{"compound": "Sn7S2Se2Te3", "space_group": "C2/m", "system": "at the lattice parameters of Pb7S2Se2Te3", "method": "HSE06", "calculated smallest direct gap [eV]": 0.258}
{"compound": "Al6InAs3Sb4", "space_group": "R3m", "system": "at the lattice parameters of InGa6As3Sb4", "method": "HSE06", "calculated smallest direct gap [eV]": 0.602}
{"compound": "La2SnBr2", "space_group": "R-3m", "method": "rVV10", "calculated smallest direct gap [eV]": 0.361}
{"compound": "anorpiment (arsenic(III) sulfide)", "system": "at a pressure of 1 GPa", "method": "HSEsol", "calculated smallest direct gap [eV]": 2.697, "median ħω of optical transitions [eV]": 5.888, "experiment": "As2S3 (phase not stated) at ambient pressure: smallest direct gap 2.8 eV (single crystal, absorption)"}
{"compound": "Ca2MoO5", "space_group": "C2", "system": "-2.25% biaxial strain in the (001) plane", "method": "PBEsol0", "calculated smallest direct gap [eV]": 5.345}
{"compound": "carbon diselenide (CSe2)", "space_group": "P42/mnm", "system": "at a pressure of 4 GPa", "method": "optB88-vdW", "calculated smallest direct gap [eV]": 1.453}
{"compound": "CGa4Br6O", "space_group": "R3m", "system": "at a pressure of 1 GPa", "method": "LDA", "calculated smallest direct gap [eV]": 2.159}
{"compound": "HfTiSn2S8", "space_group": "P3m1", "method": "HSE06+D3(BJ)", "calculated smallest direct gap [eV]": 1.500}